DFT results

Within r2SCAN, Pd3PtZn in C2/c is found to have a formation energy of -0.3 eV per atom.
C$_{16}$H$_{14}$N$_4$O$_3$S in P$\bar{1}$ was studied in r2SCAN+rVV10, where its formation energy equals -0.1 eV per atom.
Within r2SCAN+U, ferrous selenate in Pnma is found to have a formation energy of -1.1 eV per atom.
Within r2SCAN, PdTiO$_4$ in Cmmm is found to have a formation energy of -1.9 eV per atom.
Within r2SCAN+rVV10, C$_8$H$_6$N$_4$OS in P$\bar{1}$ is found to have a formation energy of 0.1 eV per atom.
Within r2SCAN, Ti$_3$Bi$_2$ in R$\bar{3}$m is found to have a formation energy of -0.2 eV per atom.
Within r2SCAN+rVV10, CH$_6$N$_2$O$_3$ in Pbcn is found to have a formation energy of -0.6 eV per atom.
Within r2SCAN, Y$_3$PdPtAgIn$_3$ in P$\bar{6}$ is found to have a formation energy of -0.9 eV per atom.
Within r2SCAN, Na3TcO5 in P3121 is found to have a formation energy of -1.8 eV per atom.
MoRhP2 in P63/mmc was studied in r2SCAN, where its formation energy equals -0.7 eV per atom.
KAcW$_2$O$_8$ in C2/m was studied in r2SCAN, where its formation energy equals -2.8 eV per atom.
As measured, UGe3 (Pm-3m) has a formation enthalpy of -25.5 kcal/mol, or -0.276 eV/atom (298 K). Within r2SCAN, AuCu3-type UGe3 in Pm-3m is found to have a formation energy of -0.3 eV per atom.
Cs$_6$Au$_2$I$_2$Br in C2/m was studied in r2SCAN+rVV10, where its formation energy equals -1.1 eV per atom.
Cu$_3$CrO$_6$ in R3 was studied in r2SCAN+U, where its formation energy equals -0.9 eV per atom.
Pd2Pt7 in P-31m was studied in r2SCAN, where its formation energy equals 0.0 eV per atom.
Mn2Zn5Ga in Pbam was studied in r2SCAN, where its formation energy equals -0.1 eV per atom.